First-principles data

trigonal Rb2GdErS4 (space group P-3m1, No. 164) by r2SCAN+rVV10 => heat of formation -2.16 eV/atom